PBEsol ΔSCF on r2SCAN+rVV10 geometries gives a C atom (bonded to H, N and C) of intact adsorbed pyrrole on dehydrated amorphous SiO$_{2}$ surface exposing strained silicon atoms and bearing 1.4 free OH groups per square nanometer (surface coverage 0.69 nm⁻²) (remark: not checked against measurements; one small patch, and a learned potential made the glass; the surface is metastable, as it has a lower form; less sure, as electrons probably drifted into a level that the hole pulls down) a core-level C 1s binding-energy shift (relative to C bonded to H, N and C in gaseous pyrrole) of 1.77 eV.
PBEsol ΔSCF on r2SCAN+rVV10 geometries gives a C atom (bonded to 2 H, C and Ga, and to Ru of the surface; one of 3 alike) of intact adsorbed GaEt3 on clean Ru(0001) surface (surface coverage 0.99 nm⁻²) (remark: not checked against measurements; at best metastable, as a reacted form is lower) a core-level C 1s binding-energy shift (relative to C bonded to 2 H, C and Ga in gaseous GaEt3, after adding the adsorbate-free surface's work function) of -0.83 eV.
PBEsol ΔSCF on r2SCAN+rVV10 geometries predicts that a C atom (bonded to 2 O and C) of intact adsorbed EtCOOH on monoclinic HfO$_{2}$($\bar{1}$11) hydroxylated to 2.3 bridged and 2.3 terminal OH groups/nm² (surface coverage 0.76 nm⁻²) (remark: not checked against measurements; at best metastable, as a reacted form is lower; less sure, as electrons probably drifted into a level that the hole pulls down) has a core-level C 1s binding-energy shift (relative to C bonded to 2 O and C in gaseous EtCOOH) of -0.89 eV.
PBEsol ΔSCF on r2SCAN+rVV10 geometries gives a C atom (in C4H12NSi; bonded to 2 H, N and C; one of 2 alike) of reacted SiH3(NEt2) (split into C4H12NSi (on Al and O) and H (on Al)) on bare (0001) surface of α-Al$_{2}$O$_{3}$ (surface coverage 0.73 nm⁻²) (remark: not checked against measurements; other products may be lower) a core-level C 1s binding-energy shift (relative to C bonded to 2 H, N and C in gaseous SiH3(NEt2)) of -0.37 eV.
HSE06 ΔSCF on r2SCAN+rVV10 geometries predicts that a C atom (in C5H3F6O2; bonded to 2 C and O) of reacted hexafluoroacetylacetone (enol) (turned into C5H3F6O2 (with H from the slab, on Si)) on H–Si(100)(2×1) with one Si–H bond per dimer atom (surface coverage 0.85 nm⁻²) (remark: not checked against measurements; other products may be lower) has a core-level C 1s binding-energy shift (relative to C bonded to O and 2 C in gaseous Hhfac, 1.31, 1.36 and 1.52 Å from its heavy neighbours) of -2.76 eV.
r2SCAN ΔSCF on r2SCAN+rVV10 geometries predicts that a C atom (in CH3; bonded to 3 H, and to 3 Mo of the surface) of the adsorbed product of the step OMe* → O* + CH3* (earlier: OMe is adsorbed alone) on clean Mo(110) surface (surface coverage 0.89 nm⁻²) (remark: not checked against measurements; the product may have lower forms) has a core-level C 1s binding-energy shift (relative to C bonded to 3 H and O in gaseous MeOH, after adding the adsorbate-free surface's work function) of -3.75 eV, an initial-state part of the C 1s shift (relative to C bonded to 3 H and O in gaseous MeOH, after adding the adsorbate-free surface's work function) of 0.28 eV and a final-state (screening) part of the C 1s shift (relative to C bonded to 3 H and O in gaseous MeOH, after adding the adsorbate-free surface's work function) of -4.03 eV.
r2SCAN ΔSCF on r2SCAN+rVV10 geometries predicts that a C atom (in C4F6; bonded to F and 2 C; one of 2 alike) of reacted octafluorocyclobutane (split into C4F6 (on Ti) and 2 × F (on Ti)) on clean (100)-oriented TiN surface (surface coverage 0.86 nm⁻²) (remark: not checked against measurements; other products may be lower; a charge-transfer final state, so the main line may lie higher) has a core-level C 1s binding-energy shift (relative to C bonded to 2 F and 2 C in gaseous C4F8, after adding the adsorbate-free surface's work function) of -6.49 eV and a final-state (screening) part of the C 1s shift (relative to C bonded to 2 F and 2 C in gaseous C4F8, after adding the adsorbate-free surface's work function) of -3.68 eV.
r2SCAN ΔSCF on r2SCAN+rVV10 geometries predicts that a C atom (in C2H6N; bonded to 3 H and N; one of 6 alike) of reacted Sn(NMe2)4 (split into C2H6NSn (on Si and Ti), 2 × C2H6N (on Ti) and C2H6N (on Si)) on clean C54 TiSi$_{2}$(001) surface (surface coverage 0.64 nm⁻²) (remark: not checked against measurements; the thin slab distorts; the surface is metastable, as it has a lower form; other products may be lower) has a core-level C 1s binding-energy shift (relative to C bonded to 3 H and N in gaseous Sn(NMe2)4, after adding the adsorbate-free surface's work function) of -1.71 eV, an initial-state part of the C 1s shift (relative to C bonded to 3 H and N in gaseous Sn(NMe2)4, after adding the adsorbate-free surface's work function) of 0.41 eV and a final-state (screening) part of the C 1s shift (relative to C bonded to 3 H and N in gaseous Sn(NMe2)4, after adding the adsorbate-free surface's work function) of -2.12 eV.
PBEsol ΔSCF on r2SCAN+rVV10 geometries gives a C atom (in C6H15O3Si; bonded to 2 H, O and C; C-O 1.44 Å, C-C 1.51 Å; one of 2 alike) of reacted Si(OEt)4 (split into C6H15O3Si (on W) and C2H5O (on W)) on clean W(110) surface (surface coverage 0.88 nm⁻²) (remark: not checked against measurements; other products may be lower) a core-level C 1s binding-energy shift (relative to C bonded to 2 H, O and C in gaseous Si(OEt)4, after adding the adsorbate-free surface's work function) of -0.84 eV.